First-principles data

| Crystal | Space group | System | Theory | one-dimensional root-mean-square displacement of nickel at 298 K from r2SCAN [Å] |
|---|---|---|---|---|
| CaNi₆Si₄ | P-6m2 | element: Ni | r2SCAN, harmonic | 0.07 |